DFT results

With LC-ωPBE-D3(BJ)/SMD//B3LYP-D4 with no outer waters, we obtain for the aqueous equilibrium [Cr(H2O)6]³⁺ + HPO4²⁻ ⇌ [Cr(HPO4)(H2O)5]⁺ + H2O (ligand, in any protonation state: phosphate) (remark: the same calculation in ωB97M-V/SMD missed its lab check; the method's mean absolute error on like measurements is 8.8 log units) a log K for binding at 25 °C of 26.1.

Calculations on a 6-atom ruthenium nucleus on clean TiN(111) (Ti-terminated) (unreacted on the surface) with r2SCAN+rVV10 (remark: this method missed its lab check; a much lower form may have been missed; a larger cell may hold a lower, longer shape; the slab's magnetism may be an artefact; the heaped form may be barely stable, or a saddle) yield an energy of the heaped or upright form less the flat-lying form of 5.34 eV.

With LAK ΔSCF on r2SCAN geometries, we obtain for a Zn atom (neighbours O at 1.86, 1.93, 2.03 and 2.12 Å; nearest metal Ga at 2.77 Å) in amorphous InGaZnO4 with a low mass density of 5.24 g cm⁻³ (defect-free quenched configuration #3) (remark: not checked against measurements; a learned potential made the glass) a Zn 2p XPS binding energy shift vs. the mean over Zn atoms in the defect-free film of -0.15 eV.

Calculations on a Si atom (in Cl5Si2; bonded to 3 Cl and Si) of reacted Si2Cl6 (split into Cl5Si2 (on Ni) and Cl (on Al and Ni)) on bare (110) face of NiAl (adsorption density 1.08 nm⁻²) with r2SCAN ΔSCF on r2SCAN+rVV10 geometries (remark: its lab check passed, but had no case like this; other products may be lower) yield a Si 2p3/2 binding energy (referenced to the Fermi level, calibrated to one measured line) of 102.23 eV.

Calculations on the Ta_Li point defect in R3c LiTaO3, located at the 180° domain wall with wall plane (11-20) (Y wall, defect charged +4, at (0.25, 0.25, 0.25) of the rhombohedral cell of the unpolarized parent, 81 Å² of wall for each defect) with LDA on r2SCAN+rVV10 geometries (remark: not checked against measurements) yield a ΔE‡ for motion of the undefected domain wall, same area of wall of 0.126 eV.

Calculations on the gas-phase dissociative ionization e⁻ + AlMe2(GeH3) → AlMe2 + GeH3⁺ + 2 e⁻ with CCSD(T)//ωB97X-D3(BJ) (remark: not checked against measurements) yield an E_th (thermochemical, 0 K) of 11.00 eV.

Calculations on Ta on Mo's site beside a vacancy of S in free-standing monolayer 2H-MoS2 with rev-vdW-DF2 (remark: not checked against measurements) yield a formation energy when neutral (from bcc Ta, bcc Mo and α-S) of 2.55 eV.

With r²SCAN, we obtain for an ordered alloy with C on 1 of 8 N sites in AlN (P63mc) (wurtzite structure, neutral Al8N7C cell of symmetry Cm, in shear on (10-10) along [-12-10], other stresses relaxed) (remark: the cell distorts with no load, and only one orientation of that was followed) a normal strain ε_n across the shear plane at γ = 1.4% of -0.1 %, a normal strain ε_n across the shear plane at γ = 3.5% of -0.1 %, a normal strain ε_n across the shear plane at γ = 7% of 0.0 %, a normal strain ε_n across the shear plane at γ = 10.5% of 0.3 %, a normal strain ε_n across the shear plane at γ = 14% of 0.8 % and a normal strain ε_n across the shear plane at γ = 17.5% of 1.3 %.